Computed values

HSE06 gives Sc2Zr3Ni2 (C2/m) (remark: doubtful: it includes the strain energy of another functional's geometry) a formation energy of -0.26 eV/atom.

HSE06 gives ZrAg4 (Immm) (remark: doubtful: it includes the strain energy of another functional's geometry) a formation energy of 0.01 eV/atom.

vdW-DF-C09 gives an atomically thin sheet of ordered InSe0.75S0.25 (remark: doubtful) an ionisation energy of 6.19 eV.

HSE06 gives BeMg2SeS2 (Cm) a formation energy of -1.29 eV/atom.